Computed values

The reaction Ti(NMe2)4 → Ti(NMe2)3* + NMe2* (dissociative adsorption) on Ti(0001) surface, no adsorbates or surface termination groups (cell cross-section 1.19 nm² parallel to the surface) was studied in r2SCAN+rVV10 (remark: not checked against measurements; r2SCAN+rVV10's magnetism here may be an artefact), where its ΔE_rxn from the separated reactants to the product equals -2.58 eV and its reaction energy relative to the separated reactants, product at the best site found equals -2.90 eV.

Substitutional antimony complexed with a silicon self-interstitial in c-silicon (net spin moment of 0 μB for the +1 charge state and 1 μB for the 0, metastable (not ground-state) structure at +1 and 0) was studied in HSE06 hybrid DFT (remark: such values missed their lab check), where its luminescence band width at 0 K for capture of an electron by the defect with charge +1 equals 0.08 eV and its emission linewidth at 0 K for hole capture by the 0 charge state equals 0.09 eV.

A freestanding [21̄1̄0]-oriented nanowire, 1.08 nm in diameter, of niobium disilicide (space group #180) (30 atoms per unit cell, composition Nb₁₀Si₂₀) was studied in r2SCAN meta-GGA (remark: this method missed its lab check on elements' work functions; partly reconstructed from the ideal cut; magnetic here, unlike the bulk, perhaps spuriously), where its workfunction ϕ equals 4.36 eV.

Within r2SCAN+rVV10//rev-vdW-DF2, SiH₃CH₃ on the CO-modified NiSi₂(111) slab (silicon termination, initial CO surface density 7.8 per nm²) (1.15 nm² of surface per periodic cell) (remark: the same calculation in rev-vdW-DF2 missed its lab check on clean surfaces; an adsorbed state may be short-lived; the layer has a lower arrangement that the search missed; the layer is metastable) is found to have an adsorbate binding energy (negative = attractive) of -0.38 eV and a coverage-induced change in adsorption energy from the clean surface (positive if weaker) of -0.11 eV.

Within HSE06 hybrid DFT, P on C's site next to Ti on Si's site in 4H-SiC (space group P63mc) (4H polytype, charge 0, spin 1/2, on the quasi-cubic site of C and the quasi-cubic site of Si, about Cs symmetry, nucleus: P with 3 Si at 2.15 to 2.16 Å and 1 Ti at 2.36 Å, part of the defect, 2.36 Å from the atom with the most spin) (remark: not fully relaxed; the isotropic part lacks core polarization) is found to have an isotropic ³¹P hyperfine coupling constant of -64.6 MHz and an axial hyperfine parameter b of phosphorus-31 (with A∥ = a + 2b) of 0.81 MHz.

Within r2SCAN+rVV10, the reaction Zr* + 4 F* + 2 NMe3(g) → Zr vacancy + ZrF4(NMe3)2(g) at a top Zr atom (originally bonded to 6 F) on ZrF₄(100) in the β phase (simulation cell with a 1.54 nm² cross-section parallel to the surface) (remark: not checked against measurements) is found to have an overall reaction energy, normalised to the number of atoms removed of 1.23 eV.

Within rev-vdW-DF2, solid Li(C12H25Si2)(tmeda) (C12H25Si2 has SMILES C[Si](C)(C)C1=C[C-]([Si](C)(C)C)CCC1) (molecular crystal, space group Pna21, 4 formula units per primitive cell, an ordered model of a disordered crystal) is found to have an average Li–C bond length of 2.300 Å, an average Li–N bond length of 2.138 Å, a closest intermolecular C···H contact of 2.55 Å, a shortest intermolecular hydrogen–hydrogen contact distance of 2.11 Å and a closest intermolecular Si···H contact of 3.42 Å.

The bound C–vacancy pair, with the vacancy on the Si site, in nickel monosilicide (space group #62) (C at a site neighboring 5 Ni) was studied in r2SCAN meta-GGA (remark: not checked against measurements), where its vacancy trapping energy of interstitial carbon neglecting zero-point energy (positive when trapping is favorable) equals 1.49 eV and its vacancy trapping energy of interstitial carbon with zero-point correction (positive when trapping is favorable) equals 1.53 eV.

Within r2SCAN-D4//ωB97X-D3(BJ), the prereaction complex for gas-phase formation of MoH(CH₂CHCHCH₂)₂(NH₂) from Mo(CH₂CHCHCH₂)₂ and NH₃ by oxidative addition (OA) (S = 1) (remark: not checked against measurements) is found to have an enthalpy relative to the separated reactants at 298 K of -76.1 kJ/mol.

Within r2SCAN meta-GGA, strontium at the hafnium position complexed with titanium at the hafnium position in HZO (space group #7) (chemically ordered alloy, most stable configuration at every charge state) (remark: the pair may not be bound; the supercell may bias an open shell's anisotropy; not checked against measurements) is found to have a ∂E^f/∂ε_biax, (001) plane, tensile ε > 0, q = -3, E_F = VBM of -240 meV/% and a dE_f/dε (uniaxial stress ∥ [100], tensile ε > 0, q = -3, E_F = E_VBM) of -28 meV/%.

Lithium at the gallium position complexed with the oxygen vacancy in monoclinic gallium oxide (charge +2, spin 1, on the Ga site with 4 O at a mean 1.84 Å and the O site with 3 Ga at a mean 1.91 Å, about Cs symmetry, nucleus: Ga with 4 O at 1.83 to 1.87 Å, 3.31 Å from the atom with the most spin, mean of 2 alike) was studied in HSE06 hybrid DFT (remark: the isotropic part lacks core polarization), where its gallium-69 hyperfine parameter along the principal axis of weakest coupling equals -9.04 MHz, its ⁶⁹Ga principal hyperfine coupling constant (second largest in magnitude) equals -9.82 MHz and its principal value of A(⁶⁹Ga) with the greatest magnitude equals -9.93 MHz.

Within HSE06 hybrid DFT, tetragonal (P42/nmc) Hf0.75Zr0.25O2 with Ge on 3.12% of the cation sites (stress-free, one quasi-random Hf23Zr8GeO64 cell) (remark: not checked against measurements) is found to have a shortest edge length of the pseudo-cubic unit cell of 5.058 Å, an intermediate edge length of the pseudocubic cell of 5.058 Å and a longest pseudocubic axis of 5.193 Å.

Lanthanum at the hafnium position complexed with the oxygen vacancy in hafnium silicate (space group #141) (charge +1, atom: Hf with 7 O at 2.03 to 2.40 Å, 2.5 Å from the defect) was studied in HSE06 ΔSCF on r2SCAN geometries (remark: such values missed their lab check, which had only other elements; the frozen core may make Hf's shifts 10 to 20% too large), where its Hf 4f core-level shift (CLS) referenced to the ideal bulk crystal equals 0.52 eV.

the reaction Ni(tmeda)Cl2(g) + 1/2 Si2H6(g) → Ni(s) + tmeda(g) + SiCl2(g) + 3/2 H2(g) (tmeda: tetramethylethylenediamine) was studied in ωB97M(2) with measured sublimation enthalpies (remark: the same calculation in ωB97M-V missed its lab check), where its ΔH_rxn(298 K) equals 1.32 eV.

Within r2SCAN on r2SCAN+rVV10 geometries, a Cl atom (bonded to B, and to Zn of the surface; one of 2 alike) of intact adsorbed BCl3 on hydroxylated wurtzite ZnO(0001) with a bridging OH density of 5.6 × 10¹⁴ cm⁻² (at a coverage of 0.92/nm²) (remark: the slab has an unscreened polarization field; at best metastable, as a reacted form is lower; a bond of the surface opens) is found to have a ground-state Bader charge of Cl of -0.69 e, an atoms-in-molecules (AIM) charge on Cl with the core vacancy present and its charge counted of 0.01 e, an adsorbate's uptake of Bader electrons in response to core ionisation (overstates the charge transfer) of 0.20 and an initial-state ΔBE(Cl 2p3/2) range across like atoms (max − min) of 0.27 eV.

Within r2SCAN meta-GGA, the recoil ejection of Cl from the surface of surface obtained by adding 10.7 Cl atoms per nm² to bare Mo(110) (Cl knocked outward at 0° to the surface normal, no atom higher, 1 Cl-Mo bond to the substrate, 0.84 nm² supercell at 0 K) (remark: this method missed its lab check on differences between elements' cohesive energies) is found to have an unrelaxed binding energy of Cl (cost of removal as a neutral atom, all atoms fixed) of 3.33 eV.